Simulation summary

* reaction of [Sn(C2H3O2)(OH)3(H2O)2] with C2H4O2 in water to give [Sn(C2H3O2)2(OH)2(H2O)2] and H2O, ligand, in any protonation state: acetate: PBE0-D3(BJ)/SMD//B3LYP-D4 with no outer waters (remark: not checked against measurements, and ωB97M-V/SMD's mean absolute error on binding constants is 9.3 log units) common logarithm of the reaction equilibrium constant at 25 °C 2.6